Calculated properties

r2SCAN gives SmNi4Si (Cmmm) (remark: 4f levels left out) a computed band gap Eg of 0.00 eV. the study of adsorption in BEEF-vdW (on RPBE's structures) predicts that the (001) surface of Cu2CdGeTe4 (I-42m) has a Bayesian error estimate σ for the adsorption energy of hydrogen (BEEF-vdW) of 0.16 eV. r²SCAN+rVV10 predicts that CdSiN2 (I-42d) has a ΔEf of -0.79 eV per atom. G0W0@r²SCAN predicts that Ba2Sn3O8 (C2/m) has a computed QP gap at the G0W0 level of 4.43 eV. r2SCAN predicts that the (1 0 0) facet of Pr2O2Te (I4/mmm) (remark: 4f levels left out) has an ionization potential (semilocal DFT) of 3.83 eV and a semi-local DFT electron affinity (EA) of 1.78 eV. r2SCAN gives the (2 0 1) facet of Ag5Ga2 (C2/c) a work function of 4.54 eV. r2SCAN gives the (0 2 1) facet of Ca2Rh3Si5 (C2/c) a work function of 2.99 eV. r2SCAN predicts that the (10-14) surface of TbZnGe (P63/mmc) has a work function of 3.96 eV. In the lab, ZnO (P63mc) shows a saturation moment per atom of 0.0045 μB (298 K, defect-induced magnetism, 480 nm thick film, maximum versus thickness; bulk is diamagnetic, SQUID magnetometry). r²SCAN+rVV10 gives h-BN-type ZnO (P63/mmc) a total magnetic moment per atom of 0.00 μ_B/atom. r2SCAN gives CoSc7Br12 (R-3) a K0 of 25 GPa. r2SCAN gives Ba2CoO4 (I4/mmm) a density ρ of 6.29 g/cc, a ΔE vs. competing phases of 83 meV/atom, an atomisation energy per atom of 5.09 eV per atom and a D(EF) of 0.10 per eV per atom. r²SCAN+rVV10 gives ThCCl (C2/m) a density ρ of 7.14 g/cc, a ΔE vs. competing phases of -74 meV/atom, an atomisation energy per atom of 6.61 eV per atom and a D(EF) of 0.37 per eV per atom.